DFT results

According to DFT (r2SCAN), Hf2Ti2C3N (R-3m) has a heat of formation of -1.28 eV per atom. According to DFT (PBEsol), the (112̄0) KNaCd₂Sb₂ surface (P3̄m1) (9.6 Å film) has a theoretical Eg (direct) of 0.593 eV. At the DFT (PBEsol) level, BaPt2P3 (P21/c) shows a heat of formation of -0.93 eV per atom. At the DFT (r2SCAN) level, the (001) surface of MgPd2As (Pnma) (5.6 Å film) shows a DOS near EF (about ±0.2 eV) of 0.538 states/eV per atom. At the DFT (PBEsol) level, a (001) film of Ti5MoMn6 (about 12 Å thick ({110} on the underlying cubic axes), with Zr for the outermost Ti) shows an average nearest-neighbor distance of 2.518 Å, a distance between the outermost atomic planes of 11.02 Å and a nearest-neighbour separation between a substitutional atom and the host film of 2.579 Å. At the DFT (LDA) level, LaCrF₆ (Fm3̄m) shows a maximum spin magnetic moment on a single atom of 2.941 μB. At the DFT (PBEsol) level, the (100) surface of SmCoSb2 (P4/nmm) (4.3 Å film) shows a surface energy γ of 0.87 J m⁻². According to DFT (LDA), Ta₂WMo₂Si₃ (C2/c) has a DOS near EF (about ±0.4 eV) of 0.507 states/eV per atom.